Calculated properties

crystal & system & functional & remark & result \\
\hline
the reaction cyclo[CH2CH2CH2CH2CH2CH]* → cyclo[CH2CH2CH2CH2CHCH]* + H* on Al/Ru-terminated RuAl(110) & - & r2SCAN+rVV10//rev-vdW-DF2 & the same calculation in rev-vdW-DF2 missed its lab check; the slab's lower magnetic state isn't used & E_a from the adsorbed reactant 0.08 eV \\
GaMe3 adsorbed on amorphous Si3N4 with 4.3 F and 4.3 NH per nm² & coverage 0.86 per nm², intact & ωB97M-V//r2SCAN+rVV10 & not checked against measurements; one small patch, and a learned potential made the glass; the surface is metastable, as it has a lower form & adsorption energy, negative when adsorption is favourable -0.78 eV \\